Computed values

| compound | symmetry | case | theory | remark | result |
|---|---|---|---|---|---|
| TaV3O10 | P4 | - | DFT (r2SCAN) | - | ρ_calc 4.67 g/cm^3; decomposition energy (negative if stable) 26 meV per atom; energy of cohesion 6.23 eV per atom |
| KSnSiP2 | C2/m | - | r²SCAN+rVV10 | - | ρ_calc 3.01 g/cm^3; decomposition energy (negative if stable) 36 meV per atom; energy of cohesion 3.63 eV per atom |
| beta-CsBiS2 | - | - | DFT (r2SCAN) | - | modulus of rigidity (G) 9 GPa; Young modulus 23 GPa |
| K2 O4 Zr1 | #63 | - | DFT (r2SCAN) | - | volume per atom 17 Å³ per atom |
| Rb4MgW2O6F6 | R-3m | - | DFT (r2SCAN) | - | magnetic moment per atom 0.0 μB per atom |
| Fe6AlGe | P4/mmm | - | DFT (r2SCAN) | - | mean E_vac for a set of vacancies 1.50 eV |
| MoTe2O7 | P21/c | - | hybrid DFT (HSE06) | - | calculated band gap 4.0 eV |
| B3 Cr1 Ni1 | #63 | - | DFT (r2SCAN) | - | ρ_calc 6.08 g/cm^3; energy of cohesion 5.65 eV per atom; N(EF) 0.285 per eV per atom |
| O5 Si1 Zn2 | #44 | - | DFT (r2SCAN) | - | volume per atom 14 Å³ per atom |
| Bi1 Sb2 Te3 | #164 | - | r²SCAN+rVV10 | - | ρ_calc 6.95 g/cm^3; decomposition energy (negative if stable) 7 meV per atom; energy of cohesion 2.77 eV per atom; N(EF) 0.01 per eV per atom |
| CuGe6Te7 | R-3 | - | r²SCAN+rVV10 | - | ρ_calc 5.81 g/cm^3 |
| KLiY2Ge2S6 | P-1 | - | r²SCAN+rVV10 | - | ρ_calc 3.21 g/cm^3; decomposition energy (negative if stable) 95 meV per atom; energy of cohesion 4.63 eV per atom |
| Ta3PbC2S2 | P63/mmc | - | DFT (r2SCAN) | - | incompressibility 138 GPa |
| Ag13 Ge18 Ni48 | #147 | (0001)-oriented surface, slab: large | RPBE | - | RPBE ΔE_ads(*C) 4.26 eV; ΔE_CH3* (RPBE) 1.15 eV; RPBE ΔΔE_ads (C − CH3) 3.11 eV |
| TaMnIr2 | P4/mmm | - | DFT (r2SCAN) | - | square root of the Fermi-surface average of v_F² 4.77 10⁵ m/s; plasma frequency along the a axis 5.07 eV; ωp (E ∥ b) 5.07 eV; plasma frequency for light polarized along c 5.34 eV |
| Al1 Fe1 O11 Si4 | #1 | - | r²SCAN+U | - | volume per atom 14 Å³ per atom |
| Al1 Fe1 Pt2 | #123 | - | DFT (r2SCAN) | - | formation energy per atom -0.7 eV per atom |
| Ni9 Th1 Y2 | #166 | - | DFT (r2SCAN) | - | ρ_calc 9.06 g/cm^3; decomposition energy (negative if stable) -5 meV per atom; energy of cohesion 5.04 eV per atom; N(EF) 0.91 per eV per atom |
| Be1 N2 Si1 | #26 | - | a calculation of effective masses (r²SCAN on HSE06's structure, without spin-orbit coupling) | - | abs(Ec↑ − Ec↓) 0.00 eV; vertical energy gap from the conduction band edge to the next band up 2.87 eV; minimum splitting between the top two valence bands near the VBM 0.03 eV; smallest principal effective mass of holes 0.99 m0; hole effective mass in the heaviest direction 5.58 m0; depth of the highest opposite-spin valence state below the valence band maximum 0.00 eV |
| Ba2 Mg1 O3 | #71 | - | hybrid DFT (HSE06) | - | calculated band gap 2.8 eV |
| Br2 Si1 Te7 Y8 | #2 | - | r²SCAN+rVV10 | - | modulus of rigidity (G) 30 GPa; Young modulus 74 GPa |
| In1 Rh12 Sb10 Se13 | #143 | (10-11)-oriented surface | DFT (r2SCAN) | on the InSbSe4 side of (10−11), with the saddle 0.59 eV below the gas | activation barrier Ea for dissociative adsorption of H2(g) calculated with the r2SCAN functional 0 eV |
| Be1 Hg2 Te4 Zn1 | #121 | - | DFT (r2SCAN) | - | volume per atom 30 Å³ per atom |
| Mg1 O4 Sb2 | #135 | Sn_Sb | the study of a defect (r²SCAN, against HSE06's band edges, with one trapped carrier's self-interaction removed) | - | ΔHf of the defect at EF = E_VBM + Eg/2 in its most favorable growth limit 1.28 eV; E_peak of the acceptor emission 1.15 eV |
| AgMgBeAlTe4 | Pc | - | hybrid DFT (HSE06) | - | calculated band gap 2.9 eV |
| K1 Mn1 S2 | #122 | (110)-oriented surface | DFT (r2SCAN) | - | E_surf 0.4 J/m^2 |
| wurtzite BeSe | - | (10-10)-oriented surface, atoms: relaxed in HSE06, against: CdTe | HSE06, as a correction to r²SCAN+rVV10 | - | ionisation energy calculated with HSE06 6.38 eV; electron affinity χ calculated with HSE06 2.27 eV |
| CaTi2O5 | P21 | - | hybrid DFT (HSE06) | - | volume per atom 11 Å³ per atom |
| Br2 C3 Sc1 Zr3 | #13 | - | DFT (r2SCAN) | - | incompressibility 56 GPa |
| Ca1 N2 Zn2 | #164 | (01-11)-oriented surface | DFT (r2SCAN) | - | E_surf 0.9 J/m^2 |
| Mn1 Nb3 O4 | #223 | - | DFT (r2SCAN) | - | formation energy per atom -2.1 eV per atom |
| Ge2 La2 Si1 Sr1 | #63 | (010)-oriented surface | RPBE | - | RPBE ΔE_ads(*N) -0.87 eV |